r2SCAN+rVV10 run on Ag3SF6 (Cmc21) finished: lightness (L*) = 48, CIE 1976 a* coordinate = 2, b* = -7, metric chroma C*_ab = 7
r2SCAN meta-GGA run on rhombohedral MoCr7 (R-3m) finished: ρλ along the worst axis = 49.5 ×10⁻¹⁶ Ω m²